Computed values

Q: What does EAM (force field) give for trigonal TiMo₂(11-20) surface (P-3m1, trigonal) (8.8 Å film)?
A: The surface energy is 1.89 J/m2.

Task: estimate the WC result for monoclinic Co₃Ag₂Al(100) surface (C2/m, monoclinic) (16.2 Å film) (remark: doubtful: the cells may differ in a second way, such as a distortion that only some of them made, so their differences needn't come from the stated change).
Answer: net magnetic moment 0.78 μB/atom

Q: What does HSE06 give for tetragonal MgHg₂MnTe₄ (P-4m2, tetragonal)?
A: The volume is 34.2 Å³/atom.

Task: estimate the HSE06 result for hexagonal WCo (P6₃/mmc, hexagonal).
Answer: density of states within about 0.4 eV of the Fermi level 0.560 states/eV per atom